According to HSE06, a C_O-Hᵢ pair in ferroelectric orthorhombic hafnium oxide (lowest formation energy configuration for each q) (remark: not checked against measurements) has a hydrostatic strain-induced shift in formation energy for charge state q = -3 at ΔV/V = -1.5%, with E_F at the valence band maximum of 252 meV, a hydrostatic strain-induced shift in formation energy for charge state q = -3 at ΔV/V = +1.5%, with E_F at the valence band maximum of -243 meV, a formation energy at -2% (001) biaxial strain relative to the unstrained crystal, charge state -3, Fermi level at the valence band maximum of 179 meV, a formation energy at +2% (001) biaxial strain relative to the unstrained crystal, charge state -3, Fermi level at the valence band maximum of -317 meV, a ΔE_f (q = -3, E_F = E_VBM) at -1% strain under uniaxial stress along [100] of -22 meV and a ΔE_f (q = -3, E_F = E_VBM) at +1% strain under uniaxial stress along [100] of 13 meV.
According to HSE06, Ir_Si in 4H-silicon carbide (lowest formation energy configuration for each q) (remark: not checked against measurements) has a hydrostatic strain-induced shift in formation energy for charge state q = 0 at ΔV/V = -1.5% of 131 meV, a hydrostatic strain-induced shift in formation energy for charge state q = 0 at ΔV/V = +1.5% of -125 meV, a change in defect formation energy at -2% biaxial strain in the (001) plane for charge state 0 of 192 meV, a change in defect formation energy at +2% biaxial strain in the (001) plane for charge state 0 of -189 meV, a change in defect formation energy at -1% strain under uniaxial stress along [100] for charge state 0, most favorable orientation of 35 meV and a change in defect formation energy at +1% strain under uniaxial stress along [100] for charge state 0, most favorable orientation of -40 meV.